Simulation summary

AlIn₂NSb₂ in Cm
functional: SevenNet-0 (machine-learned potential)
remark: doubtful: it relaxed to a cell whose proportions differ from the given one's by over 8%; without LO-TO splitting
highest phonon wavenumber at q = 0 (without LO–TO splitting): 580 cm^-1

CO₄Si in F-43m
functional: MACE-MPA-0+D3(BJ) (machine-learned potential)
formation energy per atom: -1.84 eV atom⁻¹

Mo₃S₈W in P-6m2, -1% biaxial strain in the (0001) plane
functional: PBE+D3(BJ)
calculated minimum direct energy gap: 1.698 eV

HfSSe, nanosheet
functional: PBEsol
wavenumber of the lowest-lying optical phonon at the Brillouin zone centre (negative if imaginary): 108.4 cm^-1

Al₁₀CoMo in R-3
functional: MACE-MPA-0 (machine-learned potential)
Voigt–Reuss–Hill shear modulus: 49.96 GPa
VRH Young's modulus: 131.5 GPa
elastic constant C11: 178.8 GPa
elastic constant C12: 80.59 GPa
elastic constant C13: 87.33 GPa
elastic constant C33: 210.5 GPa

ZrTiN2 in P2/m
functional: PBE
formation energy per atom: -1.70 eV atom⁻¹

Bi₂Hf₄KNaO₁₂ in Pmm2, +0.5% biaxial strain in the (100) plane
functional: PBEsol
conduction-band effective mass: 0.52 mₑ

HgMnHfF7 in Cmcm
functional: PBE+U
a-axis lattice constant: 6.773 Å
b-axis length: 10.91 Å
unit-cell edge length c: 8.238 Å

P2SiWO8 in Pm
functional: rev-vdW-DF2
conduction-band effective mass: 2.39 mₑ

NiAs-type chromium monoantimonide, at 10 GPa
functional: LDA
density of states N(E) averaged over approximately EF ± 0.2 eV: 0.743 states/eV per atom
spin polarization P close to the Fermi level: 23.56 %
largest single-site spin moment (m_max): 2.053 μB
lab value: CrSb (hexagonal, P63/mmc) at ambient pressure: ordered moment 2.7 μB (for Cr, neutron diffraction)

FScTe₃Zn₂ in P-6m2
functional: PBE
remark: doubtful
density of states N(E) averaged over approximately EF ± 0.2 eV: 0.139 states/eV per atom

BaHfO₆SrTi in Cm, +2% uniaxial strain along [001], other dimensions held
functional: r²SCAN
uniaxial normal stress (compression negative): 6.260 GPa